r2SCAN meta-GGA predicts that Ag1 Ba1 In2 Ir1 (space group P4/mmm) has an In 5s electron count per atom (filled states) of 1.4, an In 5s-band center vs. E_F (occupied states) of -5.70 eV, an In 5p electron count per atom (filled states) of 2.3 and an In 5p-band center vs. E_F (occupied states) of -2.62 eV.
r2SCAN+rVV10 predicts that Hg1 Mg1 Se2 (space group R3m) has a Hg 5d electron count per atom (filled states) of 10, an occupied Hg 5d band center relative to the valence band maximum of -6.37 eV, a Se 4p electron count per atom (filled states) of 5.2 and an occupied Se 4p band center relative to the valence band maximum of -2.23 eV.
r2SCAN+U predicts that Br8 Ga1 Np1 Sn2 (space group P2/m) has a Ga 4s electron count per atom (filled states) of 2.0, an occupied Ga 4s band center relative to the valence band maximum of -3.37 eV, a Ga 4p electron count per atom (filled states) of 0.9, a Np 6d electron count per atom (filled states) of 1.7, a Np 5f electron count per atom (filled states) of 4.2 and an occupied Np 5f band center relative to the valence band maximum of -0.71 eV.
r2SCAN meta-GGA gives Am1 Cl1 F1 (space group P4/nmm) an Am 6d electron count per atom (filled states) of 0.8, an occupied Am 6d band center relative to the valence band maximum of -6.72 eV, an Am 5f electron count per atom (filled states) of 7.0, an occupied Am 5f band center relative to the valence band maximum of -0.15 eV, a Cl 3p electron count per atom (filled states) of 5.3 and an occupied Cl 3p band center relative to the valence band maximum of -5.75 eV.
r2SCAN meta-GGA gives Al3 P1 Zr5 (space group P63/mcm) a Zr 4d electron count per atom (filled states) of 3.1, a Zr 4d-band center vs. E_F (occupied states) of -1.67 eV, an Al 3p electron count per atom (filled states) of 2.4, an Al 3p-band center vs. E_F (occupied states) of -1.71 eV, a P 3p electron count per atom (filled states) of 3.5 and a P 3p-band center vs. E_F (occupied states) of -3.93 eV.
r2SCAN+rVV10 predicts that C8H13Br2NO4 (space group P21) has a N 2p electron count per atom (filled states) of 2.1, an occupied N 2p band center relative to the valence band maximum of -7.53 eV, a Br 4p electron count per atom (filled states) of 5.1 and an occupied Br 4p band center relative to the valence band maximum of -1.04 eV.
r2SCAN meta-GGA predicts that Ca1 Cu1 Ge2 Mn1 (space group I-4m2) has a Ge 4p electron count per atom (filled states) of 3.6 and a Ge 4p-band center vs. E_F (occupied states) of -3.05 eV.
r2SCAN meta-GGA predicts that Sc1 Si2 Zn2 (space group C2/m) has a Sc 3d electron count per atom (filled states) of 2.0, a Sc 3d-band center vs. E_F (occupied states) of -2.32 eV, a Zn 3d electron count per atom (filled states) of 9.9, a Zn 3d-band center vs. E_F (occupied states) of -7.99 eV, a Si 3p electron count per atom (filled states) of 3.6 and a Si 3p-band center vs. E_F (occupied states) of -3.60 eV.
r2SCAN+rVV10 predicts that K1 P1 S4 Yb1 (space group Pnma) has a S 3p electron count per atom (filled states) of 4.6 and an occupied S 3p band center relative to the valence band maximum of -4.72 eV.
r2SCAN meta-GGA predicts that Sc3GaO (space group P63/mmc) has an O 2p electron count per atom (filled states) of 4.9 and an O 2p-band center vs. E_F (occupied states) of -6.83 eV.
r2SCAN meta-GGA gives C2 Co1 Mn1 Y1 (space group I-4m2) an Y 4d electron count per atom (filled states) of 2.0, a Mn 3d electron count per atom (filled states) of 5.8, a Mn 3d-band center vs. E_F (occupied states) of -2.67 eV, a Co 3d electron count per atom (filled states) of 7.7, a Co 3d-band center vs. E_F (occupied states) of -2.66 eV and a C 2p electron count per atom (filled states) of 3.3.
r2SCAN meta-GGA gives Ce1 Rh1 Sb1 (space group Pnma) a Ce 5d electron count per atom (filled states) of 2.2, a Ce 5d-band center vs. E_F (occupied states) of -2.40 eV, a Ce 4f electron count per atom (filled states) of 1.2, a Ce 4f-band center vs. E_F (occupied states) of -0.35 eV, a Rh 4d electron count per atom (filled states) of 8.4 and a Rh 4d-band center vs. E_F (occupied states) of -2.22 eV.
r2SCAN meta-GGA predicts that Ir1 Ti2 V1 (space group P42/mmc) has a Ti 3d electron count per atom (filled states) of 3.0, a Ti 3d-band center vs. E_F (occupied states) of -1.66 eV, a V 3d electron count per atom (filled states) of 3.9, a V 3d-band center vs. E_F (occupied states) of -1.48 eV, an Ir 5d electron count per atom (filled states) of 7.9 and an Ir 5d-band center vs. E_F (occupied states) of -3.42 eV.
r2SCAN meta-GGA predicts that Co3 Cu2 La1 (space group P6/mmm) has a Cu 3d electron count per atom (filled states) of 9.7 and a Cu 3d-band center vs. E_F (occupied states) of -3.41 eV.
r2SCAN meta-GGA gives Hf4CoGe (space group I422) a Hf 5d electron count per atom (filled states) of 3.1, a Hf 5d-band center vs. E_F (occupied states) of -1.77 eV, a Co 3d electron count per atom (filled states) of 7.8, a Co 3d-band center vs. E_F (occupied states) of -2.23 eV, a Ge 4s electron count per atom (filled states) of 1.3 and a Ge 4s-band center vs. E_F (occupied states) of -9.41 eV.
r2SCAN meta-GGA gives As2 Fr2 O8 Th1 (space group I41/amd) an As 4p electron count per atom (filled states) of 1.2, an occupied As 4p band center relative to the valence band maximum of -4.04 eV, an O 2p electron count per atom (filled states) of 4.9 and an occupied O 2p band center relative to the valence band maximum of -1.77 eV.
r2SCAN meta-GGA gives Cs (space group I4/mmm) a Cs 5p electron count per atom (filled states) of 6.0 and a Cs 5p-band center vs. E_F (occupied states) of -11.28 eV.
r2SCAN+rVV10 gives C4H3BrO4 (space group P-1) a Br 4p electron count per atom (filled states) of 4.9 and an occupied Br 4p band center relative to the valence band maximum of -1.51 eV.
r2SCAN+U gives Ba2 O4 V1 (space group P21/c) a Ba 5p electron count per atom (filled states) of 5.9, an occupied Ba 5p band center relative to the valence band maximum of -13.28 eV, a V 3d electron count per atom (filled states) of 3.1, an occupied V 3d band center relative to the valence band maximum of -4.40 eV, an O 2p electron count per atom (filled states) of 5.1 and an occupied O 2p band center relative to the valence band maximum of -4.37 eV.
r2SCAN meta-GGA predicts that PaU2O8 (space group Pmma) has a U 5f electron count per atom (filled states) of 2.5, an occupied U 5f band center relative to the valence band maximum of -2.92 eV, an O 2p electron count per atom (filled states) of 4.5 and an occupied O 2p band center relative to the valence band maximum of -3.70 eV.
r2SCAN meta-GGA gives Ag1 Sc5 (space group Cm) a Sc 3d electron count per atom (filled states) of 1.9, a Sc 3d-band center vs. E_F (occupied states) of -0.92 eV, an Ag 4d electron count per atom (filled states) of 9.7 and an Ag 4d-band center vs. E_F (occupied states) of -5.32 eV.
r2SCAN meta-GGA gives Al2 Ba1 O6 Ti1 (space group C2/c) a Ba 5p electron count per atom (filled states) of 5.9, an occupied Ba 5p band center relative to the valence band maximum of -10.30 eV, an Al 3p electron count per atom (filled states) of 0.7, an occupied Al 3p band center relative to the valence band maximum of -3.25 eV, a Ti 3d electron count per atom (filled states) of 2.1 and an occupied Ti 3d band center relative to the valence band maximum of -2.68 eV.
r2SCAN meta-GGA predicts that As1 Na1 O5 Pb1 (space group C2/c) has a Pb 6s electron count per atom (filled states) of 0.9, an occupied Pb 6s band center relative to the valence band maximum of -6.83 eV, a Pb 6p electron count per atom (filled states) of 0.9, an occupied Pb 6p band center relative to the valence band maximum of -3.49 eV, an As 4s electron count per atom (filled states) of 0.6 and an occupied As 4s band center relative to the valence band maximum of -8.13 eV.
r2SCAN meta-GGA predicts that Na4 Pt3 (space group P6/mmm) has a Pt 5d electron count per atom (filled states) of 9.2 and a Pt 5d-band center vs. E_F (occupied states) of -2.58 eV.